First-principles data

An O atom (bonded to 1 Ga and 3 Zn; 3.13 Å from the defect) at an O vacancy (charge 0; the missing O was bonded to 1 Ga and 2 Zn; nearest metals Ga at 1.5 Å, Zn at 1.5 Å, Zn at 2.2 Å, Zn at 3.2 Å and Zn at 3.6 Å) in amorphous Ga-Zn-O with Ga:Zn = 1:5 was studied in HSE06 on r2SCAN geometries (remark: such values missed their lab check; a learned potential made the glass), where its quadrupole coupling C_Q of ¹⁷O equals 1.62 MHz.

Within r2SCAN, an O atom (bonded to 1 Ga and 2 Zn at 1.82 to 1.96 Å) in amorphous Ga-Zn-O with Ga:Zn = 1:1 (non-defective cell, melt-quench realization 4) (remark: such values missed their lab check; a learned potential made the glass) is found to have a quadrupole coupling C_Q of ¹⁷O of 5.11 MHz and a field-gradient asymmetry η of 0.48.

Within LAK on r2SCAN geometries, an O atom (bonded to 1 In and 2 Ga; 2.55 Å from the defect) at an O vacancy with one H 3.3 Å away (charge -1; as H on metal; the missing O was bonded to 2 Ga and 1 Zn; the metals nearest to the vacant site are In at 1.5 Å, Ga at 1.8 Å, Zn at 2.1 Å, In at 3.2 Å and Ga at 3.3 Å) in amorphous In-Ga-Zn oxide (In:Ga:Zn = 1:2:1) (remark: such values missed their lab check; a learned potential made the glass; metals trap two of the electrons, and in HSE06 such forms are almost never as stable as charge +1) is found to have a quadrupole coupling C_Q of ¹⁷O of 5.04 MHz.

An O atom (bonded to 3 In and 1 Ga at 1.97 to 2.27 Å) in amorphous In-Ga-O with In:Ga = 1:1 (non-defective cell, melt-quench realization 7) was studied in HSE06 on r2SCAN geometries (remark: such values missed their lab check; a learned potential made the glass), where its quadrupole coupling C_Q of ¹⁷O equals 1.18 MHz.

An O atom (bonded to 2 Ga and 1 Zn; 3.08 Å from the defect) at an O vacancy (charge +2; the missing O was bonded to 1 In and 2 Ga; nearest metals Ga at 2.6 Å, In at 2.6 Å, Ga at 2.8 Å, Ga at 3.0 Å and Ga at 3.2 Å) in amorphous oxide with a metal composition of In:Ga:Zn = 1:4:1 was studied in HSE06 on r2SCAN geometries (remark: such values missed their lab check; a learned potential made the glass), where its quadrupole coupling C_Q of ¹⁷O equals 4.74 MHz.

Within r2SCAN, an O atom (bonded to 1 Ga and 3 Zn; 3.75 Å from the defect) at an O vacancy (charge +2; the missing O was bonded to 2 Ga and 1 Zn; nearest metals Ga at 2.0 Å, Ga at 2.4 Å, Zn at 2.9 Å, Ga at 3.0 Å and Zn at 3.7 Å) in amorphous Ga-Zn-O with Ga:Zn = 2:1 (remark: such values missed their lab check; a learned potential made the glass; includes a lasting rearrangement of the glass) is found to have a quadrupole coupling C_Q of ¹⁷O of 2.81 MHz and a field-gradient asymmetry η of 0.14.

Within HSE06 on r2SCAN geometries, an O atom (bonded to 2 In and 2 Zn; 3.20 Å from the defect) at an O vacancy with one H 2.9 Å away (charge -1; as H on metal; the missing O was bonded to 4 Zn; the metals nearest to the vacant site are Zn at 1.5 Å, Zn at 1.6 Å, Zn at 1.8 Å, Zn at 2.3 Å and Zn at 3.2 Å) in amorphous In-Zn-O with In:Zn = 1:2 (remark: such values missed their lab check; a learned potential made the glass; it may ionize in a larger cell; metals trap two of the electrons, and in HSE06 such forms are almost never as stable as charge +1; the sign means little, as η is near 1) is found to have a quadrupole coupling C_Q of ¹⁷O of -2.57 MHz.

An O atom (bonded to 3 Ga; 3.92 Å from the defect) at interstitial H (charge -1; as a hydroxyl; nearest metals Ga at 2.3 Å, Ga at 2.5 Å, Ga at 2.7 Å, Ga at 2.8 Å and Ga at 3.0 Å) in amorphous Ga2O3 was studied in r2SCAN (remark: such values missed their lab check; a learned potential made the glass; metals trap two of the electrons; includes a lasting rearrangement of the glass), where its quadrupole coupling C_Q of ¹⁷O equals 4.11 MHz and its field-gradient asymmetry η equals 0.75.

An O atom (bonded to 2 Ga and 1 Zn; 3.58 Å from the defect) at interstitial H (charge -1; as a hydroxyl; nearest metals Zn at 2.4 Å, Zn at 2.5 Å, Zn at 2.6 Å, Zn at 2.6 Å and Ga at 3.2 Å) in amorphous Ga-Zn-O with Ga:Zn = 1:2 was studied in r2SCAN (remark: such values missed their lab check; a learned potential made the glass; metals trap two of the electrons, and in HSE06 such forms are almost never as stable as charge +1; includes a lasting rearrangement of the glass), where its quadrupole coupling C_Q of ¹⁷O equals 4.56 MHz and its field-gradient asymmetry η equals 0.70.

Within HSE06 on r2SCAN geometries, an O atom (bonded to 1 In, 1 Ga and 1 Zn; 3.83 Å from the defect) at an O vacancy with one H 3.4 Å away (charge -1; as H on metal; the missing O was bonded to 2 In, 1 Ga and 1 Zn; the metals nearest to the vacant site are In at 1.5 Å, In at 1.8 Å, In at 2.6 Å, In at 2.8 Å and Ga at 3.4 Å) in amorphous oxide with a metal composition of In:Ga:Zn = 2:3:1 (remark: such values missed their lab check; a learned potential made the glass; metals trap two of the electrons, and in HSE06 such forms are almost never as stable as charge +1) is found to have a quadrupole coupling C_Q of ¹⁷O of -4.99 MHz.

An O atom (bonded to 1 In, 1 Ga and 1 Zn; 3.83 Å from the defect) at an O vacancy holding one H (charge +1; as H on metal; the missing O was bonded to 1 In, 1 Ga and 2 Zn; nearest metals Zn at 1.9 Å, Zn at 2.0 Å, Ga at 2.4 Å, In at 2.4 Å and Zn at 2.9 Å) in amorphous oxide with a metal composition of In:Ga:Zn = 1:3:6 was studied in HSE06 on r2SCAN geometries (remark: such values missed their lab check; a learned potential made the glass), where its quadrupole coupling C_Q of ¹⁷O equals 5.55 MHz.

An O atom (bonded to 1 In, 1 Ga and 1 Zn; to 2 In, 1 Ga and 1 Zn without the defect; 1.93 Å from the defect) at an O vacancy with one H 3.2 Å away (charge -1; as H on metal; the missing O was bonded to 2 In, 1 Ga and 1 Zn; the metals nearest to the vacant site are Ga at 1.5 Å, In at 1.9 Å, In at 2.1 Å, Ga at 3.7 Å and In at 3.8 Å) in amorphous oxide with a metal composition of In:Ga:Zn = 4:1:1 was studied in HSE06 on r2SCAN geometries (remark: such values missed their lab check; a learned potential made the glass; it may ionize in a larger cell; metals trap two of the electrons, and in HSE06 such forms are almost never as stable as charge +1; includes a lasting rearrangement of the glass), where its quadrupole coupling C_Q of ¹⁷O equals 5.90 MHz.

Within HSE06 on r2SCAN geometries, an O atom (bonded to 3 In; 3.12 Å from the defect) at an O vacancy holding one H (charge +1; as H on metal; the missing O was bonded to 2 In and 2 Ga; nearest metals Ga at 1.8 Å, Ga at 2.1 Å, In at 2.5 Å, In at 2.6 Å and In at 3.6 Å) in amorphous oxide with a metal composition of In:Ga:Zn = 3:2:1 (remark: such values missed their lab check; a learned potential made the glass) is found to have a quadrupole coupling C_Q of ¹⁷O of 6.83 MHz.

An O atom (bonded to 3 Ga at 1.87 to 2.00 Å) in amorphous In-Ga-O with In:Ga = 1:5 (non-defective cell, melt-quench realization 3) was studied in HSE06 on r2SCAN geometries (remark: such values missed their lab check; a learned potential made the glass), where its quadrupole coupling C_Q of ¹⁷O equals 5.29 MHz.

An O atom (bonded to 2 In and 2 Zn; 3.31 Å from the defect) at an O vacancy (charge +2; the missing O was bonded to 1 Ga and 3 Zn; nearest metals Zn at 1.7 Å, Zn at 2.4 Å, Ga at 2.4 Å, Zn at 3.0 Å and Ga at 3.3 Å) in amorphous In-Ga-Zn oxide (In:Ga:Zn = 1:1:2) was studied in HSE06 on r2SCAN geometries (remark: such values missed their lab check; a learned potential made the glass; includes a lasting rearrangement of the glass; the sign means little, as η is near 1), where its quadrupole coupling C_Q of ¹⁷O equals 1.27 MHz.

Within HSE06 on r2SCAN geometries, an O atom (bonded to 2 Ga and 1 Zn at 1.86 to 2.02 Å) in amorphous Ga-Zn oxide (Ga:Zn = 5:1) (defect-free, quenched sample 5) (remark: such values missed their lab check; a learned potential made the glass; the sign means little, as η is near 1) is found to have a quadrupole coupling C_Q of ¹⁷O of -4.46 MHz.